Simulation summary

| crystal | case | functional | remark | optical permittivity along a | optical permittivity along b | optical permittivity along c |
|---|---|---|---|---|---|---|
| Cd-alloyed BaTiO3 perovskite with 1 Cd on the Ba sublattice per 8 formula units | stress-free, space group Amm2, pseudocubic axes a ≤ b ≤ c | LDA | the same calculation in PBEsol on the r2SCAN+rVV10 structure missed its lab check; functionals give different space groups; one mode may be slightly unstable | 6.60 | 6.17 | 6.17 |